Computed values

Formula	Space group	Case	Theory	Remark	Result
TaMo3S4Se4	-	P at the S position (P_S) (site 2 of 4) in a sheet, 1 in 12	r2SCAN+SOC	-	near-Fermi-level density of states (DOS, window half-width ≈ 0.4 eV) 0.350 states/eV per atom
Heusler TiCu2Al	-	As at the Al position (As_Al), 1 in 8	LDA	-	near-Fermi-level density of states (DOS, window half-width ≈ 0.4 eV) 0.528 states/eV per atom
SrAuAs	P-6m2	neutral vacancy on the Au sublattice (V_Au) (site 2 of 2), 36-atom cell	SOGGA	-	near-Fermi-level density of states (DOS, window half-width ≈ 0.4 eV) 0.139 states/eV per atom
MgPtIn4	I4/mcm	Al at the Pt position (Al_Pt), 1 in 4	HSEsol	-	near-Fermi-level density of states (DOS, window half-width ≈ 0.4 eV) 0.258 states/eV per atom
Sr2Cu4GeP3	P-4m2	As at the P position (As_P) (4-fold site), 1 in 12	r²SCAN	-	near-Fermi-level density of states (DOS, window half-width ≈ 0.4 eV) 0.291 states/eV per atom
HfMnIrRh	F-43m	neutral antisite Rh on the Mn sublattice (Rh_Mn), 32-atom cell	PBEsol	-	near-Fermi-level density of states (DOS, window half-width ≈ 0.4 eV) 0.584 states/eV per atom; spin polarization near the Fermi level 16.93 %; total spin moment m_s of the cell 33.33 μB; maximum local spin moment 3.822 μB
Zr4NiS8	C2/m	-	PBEsol	-	near-Fermi-level density of states (DOS, window half-width ≈ 0.4 eV) 0.332 states/eV per atom
Au4Ag	C2/m	-	HSEsol	-	near-Fermi-level density of states (DOS, window half-width ≈ 0.4 eV) 0.227 states/eV per atom
IrCo14Pt	P4/mmm	neutral Co vacancy (site 1 of 5), 32-atom cell	PBEsol	-	near-Fermi-level density of states (DOS, window half-width ≈ 0.4 eV) 1.255 states/eV per atom; spin polarization near the Fermi level -47.96 %; total spin moment m_s of the cell 46.03 μB; maximum local spin moment 1.747 μB
NbSn4S8Se2	P-3m1	-	r2SCAN+D3(BJ)	-	near-Fermi-level density of states (DOS, window half-width ≈ 0.4 eV) 0.168 states/eV per atom
MoNi2Si2	P4/mbm	-	r2SCAN+SOC	-	near-Fermi-level density of states (DOS, window half-width ≈ 0.4 eV) 0.212 states/eV per atom
HfMoCN	P31m	-	PBEsol	-	near-Fermi-level density of states (DOS, window half-width ≈ 0.4 eV) 0.438 states/eV per atom
KHfCl3	P63/mmc	-	MS-B86bl	doubtful	near-Fermi-level density of states (DOS, window half-width ≈ 0.4 eV) 0.330 states/eV per atom
ZnAuAg3	Cm	-	MS-B86bl	-	near-Fermi-level density of states (DOS, window half-width ≈ 0.4 eV) 0.273 states/eV per atom
VB	Pnma	neutral V vacancy, 32-atom cell	PBEsol	-	near-Fermi-level density of states (DOS, window half-width ≈ 0.4 eV) 0.389 states/eV per atom
ordered Hf0.5Zr0.5Zn2	F-43m	Ga at the Zn position (Ga_Zn), 1 in 16	PBEsol	-	near-Fermi-level density of states (DOS, window half-width ≈ 0.4 eV) 0.915 states/eV per atom
Co7Al	Fm-3m	neutral vacancy on the Al sublattice (V_Al), 32-atom cell	r²SCAN	-	near-Fermi-level density of states (DOS, window half-width ≈ 0.4 eV) 0.815 states/eV per atom; spin polarization near the Fermi level -64.37 %; total spin moment m_s of the cell 48.27 μB; maximum local spin moment 1.926 μB
Hf2ZrPd9	P4/mmm	-	vdW-DF3-opt2	doubtful: the average over energy may be far from the value at the Fermi level itself, and can even change the other way	near-Fermi-level density of states (DOS, window half-width ≈ 0.4 eV) 0.651 states/eV per atom
TiHf2NbTe8	P1	-	rev-vdW-DF2	-	near-Fermi-level density of states (DOS, window half-width ≈ 0.4 eV) 0.507 states/eV per atom
barium iron tantalate	P4/mmm	-	AM05	not the ground state	near-Fermi-level density of states (DOS, window half-width ≈ 0.4 eV) 0.210 states/eV per atom; spin polarization near the Fermi level -42.80 %; maximum local spin moment 3.347 μB
SrMg5In2	Immm	Al substituting for In, 1 in 6	HSE06	-	near-Fermi-level density of states (DOS, window half-width ≈ 0.4 eV) 0.328 states/eV per atom
Co3Si	P63/mmc	Ti at the Co position (Ti_Co), 1 in 18	PBEsol	-	near-Fermi-level density of states (DOS, window half-width ≈ 0.4 eV) 1.243 states/eV per atom
LuNi4Cd	F-43m	neutral vacancy on the Ni sublattice (V_Ni), 24-atom cell	MGGAC	-	near-Fermi-level density of states (DOS, window half-width ≈ 0.4 eV) 0.807 states/eV per atom
Ni2Sn	P63/mmc	Pd at the Ni position (Pd_Ni) (11-fold site), 1 in 24	r2SCAN+rVV10	-	near-Fermi-level density of states (DOS, window half-width ≈ 0.4 eV) 0.578 states/eV per atom
PtTa2Se6	-	neutral vacancy on the Ta sublattice (V_Ta) in a sheet, 27-atom cell	BEEF-vdW	-	near-Fermi-level density of states (DOS, window half-width ≈ 0.4 eV) 0.229 states/eV per atom
Ta2NbO6	P42/mnm	neutral vacancy on the Nb sublattice (V_Nb), 36-atom cell	PBEsol	-	near-Fermi-level density of states (DOS, window half-width ≈ 0.4 eV) 0.221 states/eV per atom
HfZrO	P21/c	Nb at the Zr position (Nb_Zr), 1 in 8	r2SCAN-L	-	near-Fermi-level density of states (DOS, window half-width ≈ 0.4 eV) 0.376 states/eV per atom
ordered Ba0.5Sr0.5AuAs0.25P0.75	C2	-	r²SCAN	-	near-Fermi-level density of states (DOS, window half-width ≈ 0.4 eV) 0.202 states/eV per atom; enthalpy of mixing ΔH_mix from the I-4m2 end members BaSrAu2P2 and BaSrAu2As2 1.547 meV atom⁻¹
W3MoN4	Pmn21	neutral B interstitial, 32-atom cell	PBEsol	-	near-Fermi-level density of states (DOS, window half-width ≈ 0.4 eV) 0.416 states/eV per atom
PdSn6Bi2	P31m	Cd substituting for Bi, 1 in 6	r2SCAN-L	-	near-Fermi-level density of states (DOS, window half-width ≈ 0.4 eV) 0.437 states/eV per atom
FeSi-type PtAl	-	-	optB86b-vdW	-	near-Fermi-level density of states (DOS, window half-width ≈ 0.4 eV) 0.242 states/eV per atom
CoSi	R-3m	-	r²SCAN	-	near-Fermi-level density of states (DOS, window half-width ≈ 0.4 eV) 0.510 states/eV per atom; spin polarization near the Fermi level -63.81 %; shear modulus (VRH average) 86.66 GPa; Young's modulus E in the Hill approximation 229.7 GPa; elastic constant C11 341.6 GPa; elastic constant C12 163.2 GPa